Simulation summary

derived from the filling of voids (a learned potential's choice of filling) predicts that Y5V2O12 [P-1] has a capacity on filling it with Li of 36 mAh/g.
r2SCAN+U gives CrVO4 [Cmmm] a capacity on filling it with Li of 296 mAh/g.